Calculated properties

r²SCAN+rVV10 gives polar orthorhombic (Pca21) ZrO₂ with Ba on 6.25% of the cation sites and Nb on 12.5% of the cation sites (stress-free, one quasi-random Zr26Nb4Ba2O64 cell) a volume per cation site of 34.51 Å^3 and a mean anion polar displacement (fluorite reference) of 0.302 Å.